Sb₂OF₈ [P2/c]
functional: HSE06
calculated minimum direct energy gap: 4.65 eV
calculated band gap including spin-orbit coupling: 4.66 eV
calculated lowest direct energy gap with spin–orbit effects: 4.66 eV

K₂PuCl₆ [P-1]
functional: HSE06
calculated minimum direct energy gap: 3.02 eV

SrV₂O₆ [P-31m]
functional: HSE06
calculated minimum direct energy gap: 3.06 eV
calculated band gap including spin-orbit coupling: 2.98 eV

TlPuS₂ [R-3m]
functional: HSE06
calculated minimum direct energy gap: 2.63 eV

LiGdS2 [R-3m]
functional: HSE06
calculated minimum direct energy gap: 2.83 eV

TiVF₆ [R-3]
functional: HSE06
calculated minimum direct energy gap: 1.37 eV

4H-AlN
functional: HSE06
calculated minimum direct energy gap: 5.57 eV
calculated band gap including spin-orbit coupling: 5.31 eV
experiment: AlN (4H, P63mc): band gap = 5.9 eV (film, 298 K, approximate value, epitaxial layer on 4H-SiC, reflectance spectra)

PdSe₂Br₆ [P-1]
functional: r²SCAN+rVV10
calculated minimum direct energy gap: 1.43 eV

BiPdScSe₃ [P2₁/m]
functional: HSE06
calculated minimum direct energy gap: 0.52 eV
calculated band gap including spin-orbit coupling: 0.39 eV
calculated lowest direct energy gap with spin–orbit effects: 0.39 eV

PtSiSb [P2₁/c]
functional: HSE06
calculated minimum direct energy gap: 0.67 eV
calculated band gap including spin-orbit coupling: 0.38 eV
calculated lowest direct energy gap with spin–orbit effects: 0.68 eV

HgZnTe₂ [Pna2₁]
functional: HSE06
calculated minimum direct energy gap: 1.09 eV
calculated band gap including spin-orbit coupling: 0.78 eV
calculated lowest direct energy gap with spin–orbit effects: 0.78 eV

Na₄U₃S₈ [R-3m]
functional: HSE06
calculated minimum direct energy gap: 2.32 eV